DFT results

## Ra2CeTaO6 (C2/m)
r2SCAN+U results
sizes of spin moments (with spin-orbit coupling, Ce): 0.92 μB
net spin moment (with spin-orbit coupling): 0.99 μB per formula unit

## YbTe3O8 (P-1)
r2SCAN results
sizes of spin moments (with spin-orbit coupling, Yb): 0.46 μB

## tetragonal Tl3Cu2Br2Cl5 (I4/mmm)
r2SCAN+U+rVV10 results
sizes of spin moments (with spin-orbit coupling, Cu): 0.40 μB

## Mg3NiPt12 (P4/mmm)
r2SCAN results
sizes of spin moments (with spin-orbit coupling, Ni): 0.95 μB

## monoclinic InUS4 (P2/m)
r2SCAN+rVV10 results
sizes of spin moments (with spin-orbit coupling, U): 1.10 μB

## monoclinic Sr3LaMn2W2O12 (P2_1)
r2SCAN+U results
sizes of spin moments (with spin-orbit coupling, Mn): 4.16 μB

## tetragonal FeCo2Pt (I4/mmm)
r2SCAN results
sizes of spin moments (with spin-orbit coupling, Fe): 3.07 μB
sizes of spin moments (with spin-orbit coupling, Co): 2.04 μB
sizes of spin moments (with spin-orbit coupling, Pt): 0.42 μB
net spin moment (with spin-orbit coupling): 7.21 μB per formula unit

## monoclinic Na3LiU2S6 (C2/m)
r2SCAN results
sizes of spin moments (with spin-orbit coupling, U): 1.78 μB
net spin moment (with spin-orbit coupling): 3.76 μB per formula unit

## tetragonal FeCoIr2 (I4/mmm)
r2SCAN results
sizes of spin moments (with spin-orbit coupling, Fe): 3.10 μB
sizes of spin moments (with spin-orbit coupling, Co): 1.88 μB

## rhombohedral ScAm6O12 (R-3)
r2SCAN results
sizes of spin moments (with spin-orbit coupling, Am): 4.82 μB
net spin moment (with spin-orbit coupling): 32.02 μB per formula unit

## monoclinic KPuCl6 (C2/m)
r2SCAN+rVV10 results
sizes of spin moments (with spin-orbit coupling, Pu): 2.95 μB

## monoclinic Zn4Mn5Te3O18 (C2/c)
r2SCAN+U results
sizes of spin moments (with spin-orbit coupling, Mn): 4.10 μB